First-principles data

Crystal, System, Method, Remark, Result
Si4O5N2 on (001) silicon, "Si dangling bond (backed by three Si, a model of the Pb1 centre) near the interface, 1.0 Å into the Si from interface 2, total charge +1, reaction: Si-H + H in a bond of the channel → bare Si + H2", HISS, one path at one site in one model; the H2 is bound to the site; the same calculation in HSE06 missed its lab check, activation energy of the reverse reaction 0.58 eV
a Si dangling bond (backed by three C) near the interface of SiO2 on the polar faces of 4H-SiC, "0.8 Å into the 4H-SiC from interface 1, the Si face, (0001), of 4H-SiC against SiO2, total charge -1, reaction: Si-H → H in one of that atom's back bonds", HISS, one path at one site in one model; the bonds that change differ from those named; the same calculation in HSE06 missed its lab check, activation energy of the reverse reaction 0.44 eV
near-interface Si dangling bond with three Si back-bonds at Al2O3/Si(001), "0.9 Å into the Si from interface 1, the upper (001) face of Si against Al2O3, total charge 0, reaction: Si• + HF → Si-F + H", HISS, "one path at one site in one model; the released atom ends up bonded, not free; more than one step, with one saddle converged; not checked against measurements", activation energy of the reverse reaction 0.59 eV
an N dangling bond (backed by two Si) near the interface of Si3N4 on Si(001), "4.1 Å into the amorphous Si3N4 from interface 2, total charge 0, reaction: N• + H2 → N-H + H", HSE, "one path at one site in one model; the H2 is bound to the site; the released atom ends up bonded, not free; a doubtful saddle; no saddle lies above both ends; a carrier stays in the bands, so the reacting atoms have another charge; not checked against measurements", activation energy of the reverse reaction 0.89 eV
near-interface N dangling bond back-bonded to two Si and one Ga for Si3N4 on polar GaN faces, "1.1 Å into the amorphous Si3N4 from interface 1, the Ga face, (0001), of GaN against Si3N4, total charge 0, reaction: N• + H2 → N-H + H", r²SCAN, "one path at one site in one model; the released atom ends up bonded, not free; the products have a lower arrangement; not checked against measurements", "activation energy of the reverse reaction 1.09 eV; reaction energy, ΔE -0.91 eV"
"otherwise clean silicon(001)-2×1, strained by −3.0% in-plane", "reaction SiH2* → SiH* + H* (decomposition of an adsorbed fragment; the group's H moves to a surface Si atom that is bonded to its site) bridging neighbouring atoms of two dimers in one row (Si and Si), cell cross-section 2.22 nm² parallel to the surface", RPBE//r2SCAN+rVV10, "r2SCAN+rVV10 missed its lab check on barriers; a spin crossing wasn't calculated; a state with two lone dangling bonds may have a lower, spin-polarized form; its electronic state is in doubt", reverse reaction barrier 0.69 eV
bare Mo(110) surface, "reaction Co(C5H5)(CO)* → Co(C5H5)* + CO* (further dissociation; following CoCp(CO)2 → Co(C5H5)(CO)* + CO*; the grafted Co is bonded to three Mo of the surface), cell cross-section 1.12 nm² parallel to the surface", RPBE//r2SCAN+rVV10, not checked against measurements, reverse reaction barrier 0.08 eV
(0001) surface of β-Si3N4 terminated by OH (6.0 nm⁻²) and NH (6.0 nm⁻²), "etch step (*N)2(*NH)Si(OH) + HF(g) → (*N)2(*NH)SiF + H2O(g) (HF replacing OH, with a neighbouring group of the surface as the proton's relay), computational cell spanning 1.50 nm² in the surface plane", RPBE//r2SCAN+rVV10, "r2SCAN+rVV10 missed its lab check on barriers; a higher saddle may lie on the way; the saddle covers only a later part of the step; the saddle covers only part of the step; the surface is metastable, as it has a lower form", "backward activation energy Ea,b (adsorbed products as reference) 2.18 eV"
Ga DB (As_2O back-bonded) near Al2O3/In0.5Ga0.5As(001) with cation termination, "0.5 Å into the In0.5Ga0.5As from interface 2, the lower cation-terminated (001) face of In0.5Ga0.5As against Al2O3, total charge 0, reaction: Ga-H + H2O → Ga-OH + H2", HISS, "one path at one site in one model; an end point may not be fully relaxed; more than one step, with one saddle converged; the path dips below its end; the products have a lower arrangement; not checked against measurements", activation energy of the reverse reaction 0.46 eV
near-interface oxygen vacancy in a-Al2O3/a-In3GaZn2O8, "1.4 Å into the amorphous Al2O3 from interface 2, total charge +2, reaction: H in the O vacancy + H on a nearby anion → the vacancy + H2", HSE, one path at one site in one model; the products have a lower arrangement; not checked against measurements, activation energy of the reverse reaction 0.48 eV
"near-interface regular Ga–O bond, a-Al2O3 on a-InGaZn4O7", "0.3 Å into the amorphous InGaZn4O7 from interface 1, total charge 0, reaction: Ga-O + H2 → Ga-H + H-O", HSE, one path at one site in one model; an end point may not be fully relaxed; the products have a lower arrangement; not checked against measurements, "activation energy of the reverse reaction 0.34 eV; reaction energy, ΔE 0.62 eV"
Co(0001) whose terrace holds 7.1 Cl atoms per nm², "etch step *CoCl + *Cl → CoCl2(g) (the Co is an adatom, and takes Cl from the terrace), simulation cell with a 0.84 nm² cross-section parallel to the surface", rev-vdW-DF2//r2SCAN+rVV10, not checked against measurements; the product is barely a minimum, transition-state energy relative to the adsorbed products 0.00 eV
"Si0.5Ge0.5(100)-(2×1), with one Cl on each dimer atom", "etch step (*Si)SiCl3 + Cl(g) → *Si• + SiCl4(g) (Cl• breaking the last Si-Si back bond; once the site has reacted with 2 Cl2), 1.22 nm² cell", r2SCAN+rVV10, this method missed its lab check on barriers; includes the strain of a crowded layer; one random arrangement of the alloy; other bonds change too; semilocal DFT tends to lower or remove radicals' barriers, transition-state energy relative to the adsorbed products 4.60 eV
O vacancy near the amorphous SiO2/amorphous InGaZnO4 interface (model 2), "1.3 Å into the amorphous InGaZnO4 from interface 2, total charge +2, reaction: H in the O vacancy + H on a nearby anion → the vacancy + H2", r²SCAN, one path at one site in one model; not checked against measurements, activation energy of the reverse reaction 0.17 eV
clean Ge(100) surface in the p(2×2) buckled-dimer reconstruction, "etch step (*Ge)2(*GeBr)GeBr → (*Ge)2GeBr2 + *Ge (Br moving from its neighbour; once the site has reacted with 1 Br2), simulation cell with a 1.28 nm² cross-section parallel to the surface", HSE06-D3(BJ)//r2SCAN+rVV10, r2SCAN+rVV10 missed its lab check on barriers; other bonds change too; the product isn't quite the equation's; the saddle covers only part of the step; the saddle may be that of another motion, "Ea,rev 0.65 eV"
a Si dangling bond (backed by two Si and one O) near the interface of HfO2 on Si(001), "0.6 Å into the Si from interface 2, the lower (001) face of Si against HfO2, total charge +1, reaction: Si-H + H on an anion → bare Si + H2", HISS, one path at one site in one model; the same calculation in HSE06 missed its lab check, activation energy of the reverse reaction 0.12 eV
twofold-coordinated N with a dangling bond (bonded to two Si) near Si3N4/Al0.25Ga0.75N interfaces on polar Al0.25Ga0.75N faces, "3.3 Å into the amorphous Si3N4 from interface 2, the N face, (000-1), of Al0.25Ga0.75N against Si3N4, total charge 0, reaction: N• + H2 → N-H + H", LC-ωPBE, "one path at one site in one model; the released atom ends up bonded, not free; an end point may not be fully relaxed; more than one step, with one saddle converged; the path dips below its end; not checked against measurements", activation energy of the reverse reaction 2.36 eV
"aminated monoclinic HfO2(001), with 3.8 bridging NH2 and 3.8 bridging OH per nm²", "etch step *Hf + *OH + HI(g) → *Hf-I + H2O(g) (HI turning OH into H2O), 1.06 nm² cell", HSE06-D3(BJ)//r2SCAN+rVV10, "not checked against measurements; other bonds change too; the surface is metastable, as it has a lower form", "transition-state energy relative to the adsorbed products 1.41 eV; overall barrier height with desorption, max(Ej − Ei) for state j after state i 2.23 eV"
"AlN(0001), with three F for every four top Al atoms", "etch step *AlF + *N + HF(g) + H2O(g) → *AlF-F + *N-H + H2O(g) (HF splitting its H-F bond over AlF and N, with H2O as the proton's relay), initial bonds (Å) of one N at the site: Al 1.91, Al 1.93, Al 1.94, Al 1.95, cell area (nm²): 1.00", RPBE//r2SCAN+rVV10, not checked against measurements; a higher saddle may lie on the way; a lower path may exist; other bonds change too; the polar slab has an unscreened field; the product isn't quite the equation's; the saddle covers only a later part of the step; the saddle covers only part of the step, "backward activation energy Ea,b (adsorbed products as reference) 1.69 eV"
near-interface Si dangling bond with three O neighbours in SiO2/Si(001) (model 2), "2.6 Å into the amorphous SiO2 from interface 1, total charge 0, reaction: Si• + H2 → Si-H + H", r²SCAN, one path at one site in one model; the products have a lower arrangement; the same calculation in HSE06 missed its lab check, activation energy of the reverse reaction 0.22 eV
"Si dangling bond with one Ge, one O and one Si neighbour near the interface of HfO2/SiO2 on (001)-oriented Si0.5Ge0.5 strained to Si", "0.4 Å into the Si0.5Ge0.5 from interface 4, the lower (001) face of Si0.5Ge0.5 against SiO2, total charge +1, reaction: Si-H + H on an anion → bare Si + H2", HISS, one path at one site in one model; the same calculation in HSE06 missed its lab check, activation energy of the reverse reaction 0.78 eV
α-cristobalite SiO2(101) at a single-silanol coverage of 4.9 groups/nm², "etch step (*O)3Zr(OH) + HF(g) + H2O(g) → (*O)3ZrF + H2O(g) + H2O(g) (HF replacing OH, with H2O as the proton's relay; Zr in place of the reacting Si atom), computational cell spanning 1.63 nm² in the surface plane", RPBE//r2SCAN+rVV10, r2SCAN+rVV10 missed its lab check on barriers; a barrierless path may exist; a higher saddle may lie on the way; the saddle covers only a later part of the step; the saddle covers only part of the step; the saddle may be that of another motion, "backward activation energy Ea,b (adsorbed products as reference) 0.11 eV"
near-interface oxygen vacancy in a-HfO2/a-In3GaZn2O8, "2.0 Å into the amorphous HfO2 from interface 1, total charge +1, reaction: H in the O vacancy → the vacancy + H on a nearby anion", r²SCAN, one path at one site in one model; may include a change elsewhere in the stack; the products have a lower arrangement; not checked against measurements, "activation energy of the reverse reaction 0.33 eV; reaction energy, ΔE 1.54 eV"
"hydroxylated tetragonal SrTiO3(001), SrO-ended, with 3.3 OH that bridge two Sr and 3.3 lattice OH per nm²", "etch step *Sr + *OH + HF(g) + H2O(g) → *Sr-F + H2O(g) + H2O(g) (HF turning OH into H2O, with H2O as the proton's relay, with its F going to Sr), 1.21 nm² cell", RPBE//r2SCAN+rVV10, "not checked against measurements; a higher saddle may lie on the way; the saddle covers only a later part of the step; the saddle covers only part of the step; the saddle may be that of another motion; the surface is metastable, as it has a lower form", transition-state energy relative to the adsorbed products -0.03 eV